Computed values

Ag2BaGeS4 in I222 by r2SCAN meta-GGA => elastic constant (C44) 16.8 GPa, elastic constant (C55) 18.6 GPa, elastic constant (C66) 23.4 GPa
AgScV2O7 in C2 by r2SCAN meta-GGA => elastic constant (C46) 13.0 GPa
iridium tetrafluoride in Fdd2 by r2SCAN and HSE06 => elastic constant (C11) 88.7 GPa, elastic constant (C12) 63.2 GPa, elastic constant (C13) 25.5 GPa, elastic constant (C22) 96.4 GPa, elastic constant (C23) 30.0 GPa, elastic constant (C33) 34.9 GPa
O8TiV3 in Cc by r2SCAN+U and HSE06 => elastic constant (C11) 278 GPa, elastic constant (C12) 112 GPa, elastic constant (C13) 132 GPa, elastic constant (C22) 246 GPa, elastic constant (C23) 120 GPa, elastic constant (C33) 289 GPa
BO20P5Sr6 in I-4c2 by r2SCAN meta-GGA => elastic constant (C11) 118 GPa, elastic constant (C12) 48.0 GPa, elastic constant (C13) 49.1 GPa, elastic constant (C33) 148 GPa, elastic constant (C44) 37.9 GPa, elastic constant (C66) 29.3 GPa
Al2GaO12P3 in C2 by r2SCAN meta-GGA => elastic constant (C44) 42.3 GPa, elastic constant (C55) 41.0 GPa, elastic constant (C66) 24.7 GPa, elastic constant (C15) -8.9 GPa, elastic constant (C25) 11.9 GPa, elastic constant (C35) -0.7 GPa
CoO6Y3 in Cmc2_1 by r2SCAN+U and HSE06 => elastic constant (C44) 56.0 GPa, elastic constant (C55) 37.4 GPa, elastic constant (C66) 40.7 GPa
huntite-type gadolinium chromium borate by r2SCAN+U and HSE06 => elastic constant (C11) 378 GPa, elastic constant (C12) 179 GPa, elastic constant (C13) 118 GPa, elastic constant (C33) 228 GPa, elastic constant (C44) 67.9 GPa, elastic constant (C14) 42.5 GPa
GeInS4Y in P2_1 by r2SCAN+rVV10 and r2SCAN => elastic constant (C11) 77.7 GPa, elastic constant (C12) 14.1 GPa, elastic constant (C13) 14.2 GPa, elastic constant (C22) 73.6 GPa, elastic constant (C23) 9.4 GPa, elastic constant (C33) 41.3 GPa
HoPtSb in F-43m by r2SCAN meta-GGA => elastic constant (C11) 182 GPa, elastic constant (C12) 76.6 GPa, elastic constant (C44) 56.7 GPa
FeSSe in Pmn2_1 by r2SCAN meta-GGA => elastic constant (C44) 129 GPa, elastic constant (C55) 127 GPa, elastic constant (C66) 90.3 GPa
half-Heusler BiDyNi by r2SCAN meta-GGA => elastic constant (C11) 187 GPa, elastic constant (C12) 41.9 GPa, elastic constant (C44) 47.3 GPa